Computed values

HfV3CN3 [Amm2] | HISS (remark: doubtful: the run may have ended in a false, metastable or unconverged electronic or spin state) | mean density of states in a window of roughly ±0.2 eV centred on E_F: 0.187 states/eV per atom
CdHfN2 [I41/amd] | PET-OMat-S (machine-learned potential) | mean atomic volume: 12.9 Å3/atom